DFT results

formula, case, theory, remark, result
vacant O site near the boundary between non-crystalline Al2O3 and non-crystalline InGaZn4O7, "interface 2, depth 5.0 Å into a-InGaZn4O7, CN(Ga) = 1, CN(In) = 3, CN(Zn) = 1", DFT-HSE06, one site in one model; one charge is only metastable; the glass itself may hold the carrier; not converged with the cell's size; a lower structure may be missing; this method missed its lab check, "trap energy E_T − E_V for the +2/+1 transition, with respect to the a-InGaZn4O7 valence band 2.48 eV; E_C − E_t (+2/+1, a-InGaZn4O7) -0.01 eV; trap energy E_T − E_V for the +2/+1 transition, with respect to the a-Al2O3 valence band 2.72 eV; E_C − E_t (+2/+1, a-Al2O3) 2.71 eV"
N_O + H near the interface of amorphous HfO2 on amorphous InGaZn4O7, distance from interface 1 into the amorphous InGaZn4O7: 2.7 Å, DFT-HSE06, one site in one model; the glass itself may hold the carrier; the passivant doesn't stay bonded at the defect; includes a wider rearrangement of the stack; this method missed its lab check, "trap energy E_T − E_V for the +4/0 transition, with respect to the a-InGaZn4O7 valence band 1.58 eV"